First-principles data

## reaction Mo((CH3)3CN)2(N(CH3)2)2* → Mo((CH3)3CN)2(N(CH3)2)* + N(CH3)2* on Si-terminated tetragonal MoSi2(112) precovered with 2.4 N(CH3)2 per nm², supercell area of 1.65 nm²
harmonic transition-state theory on RPBE//rev-vdW-DF2 results
remark: the surface itself rearranges; the layer rearranges into a higher form than its reference, and a lower one may exist; may be too fast, as any rise to the separated fragments isn't counted
log10 of the unblocked reaction probability per gas-surface encounter at 300 °C (no blocking by the layer): -40.6

## amorphous SiO2 surface bearing 1.4 free OH groups per square nanometer, etch step (*O)SiF3 + HF(g) + NH3(g) → *OH + NH3(g) + SiF4(g) (HF breaking the last Si-O back bond, with NH3 as the proton's relay; once the site has reacted with 2 HF), Si site, reactant r(Si-F) = 1.56, 1.57, 1.58 Å and r(Si-O) = 1.59 Å, rupture of the 1.59 Å bond, A_cell = 1.45 nm²
rev-vdW-DF2//r2SCAN+rVV10 results
remark: r2SCAN+rVV10 missed its lab check on barriers; a barrierless path may exist; a higher saddle may lie on the way; one patch of a glass that a learned potential made; one site of one small amorphous model; the saddle covers only a later part of the step; the surface is metastable, as it has a lower form
activation barrier with respect to the path's initial configuration: 0.49 eV
transition-state energy relative to the separated reactants: -1.04 eV
maximum energy increase from any state to any later state along the reaction path, counting desorption: 1.56 eV

## vapor-phase ligand metathesis of WH3Br2 with BH3 giving WH4Br and BH2Br
ωB97X-D3(BJ) results
d(W–H) of the new bond in the first product: 1.68 Å
Mayer bond order (MBO) of the newly formed W–H bond in the first product: 0.95
partial atomic charge (Hirshfeld) on W in product 1: 0.39 e
interatomic distance R(B-Br) of the newly created bond in the second product: 1.89 Å
B–Br Mayer bond order in the second product (new bond): 1.34
q_Hirshfeld(B) in product 2: 0.15 e

## otherwise clean (10-10)-oriented GaN surface, reaction NH3(g) + CH3* → NH2* + CH4(g) (exchange with a surface group; the molecule's H atom bonds to the surface group's C atom, and the rest of the molecule stays on the surface) at a surface B atom next to N, next to an H-covered N atom, in-plane cell area 1.32 nm²
rev-vdW-DF2//r2SCAN+rVV10 results
remark: not checked against measurements
energy barrier measured from the adsorbed state: 1.85 eV
transition-state energy relative to the separated reactants: 0.34 eV
reverse activation energy from the adsorbed products: 1.19 eV

## *SiH2I2 → *SiH2I + *I on the Si/Ti-terminated Ti5Si3(0001) facet
harmonic transition-state theory on RPBE//rev-vdW-DF2 results
remark: the program warned about an electronic state; an adsorbate has partly split; it probably has a faster way to split
decadic logarithm of the forward rate coefficient in s⁻¹ at 200 °C: 9.7
decadic logarithm of the forward rate coefficient in s⁻¹ at 300 °C: 10.2
decadic logarithm of the forward rate coefficient in s⁻¹ at 400 °C: 10.5

## monoclinic ZrO2 in P21/c, Y on Zr's site next to interstitial F, charge -2, atom: O with 2 Zr at 2.01 to 2.11 Å, 1 Y at 2.27 Å, 1 F at 2.35 Å and 1 O at 2.44 Å, 2.3 Å from the defect
PBEsol ΔSCF on r2SCAN geometries results
remark: such values missed their lab check
O 1s XPS chemical shift vs. the equivalent site in the defect-free crystal: -0.88 eV
ΔE_B(O 1s) relative to the perfect-crystal O site average: -1.10 eV

## rutile GeO2 in P42/mnm, Al on Ge's site next to Al on Ge's site, in its lowest form at each charge
HSE06 hybrid DFT results
remark: the pair may not be bound; not checked against measurements
minimum eigenvalue of the elastic dipole tensor P(q = -2), electron chemical potential at the VBM (positive for a defect that expands the host): -0.6 eV
median eigenvalue of P_ij for q = -2 and E_F = E_v (positive = lattice expansion): 1.1 eV
highest elastic dipole principal value for the defect with charge -2, Fermi level at the top of the valence band (expansion positive): 1.3 eV

## near-interface Si dangling-bond defect (two Ge neighbors, one O neighbor) in HfO2/SiO2/strained Si0.75Ge0.25(001) (lattice-matched in plane to Si), 0.4 Å into the Si0.75Ge0.25 from interface 4, the lower (001) face of Si0.75Ge0.25 against SiO2, total charge 0, reaction: Si-H + HCl → Si-Cl + H2
r2SCAN meta-GGA results
remark: one path at one site in one model; not checked against measurements
ΔE(∞), reactants and products each at infinite separation: -0.90 eV